First-principles data

Q: What does HSE give for NpOBr4 [I4/m]?
A: The calculated direct band gap is 1.82 eV.

Task: estimate the HSE result for Mn3Fe3(PO4)4 [P21].
Answer: calculated direct band gap 3.97 eV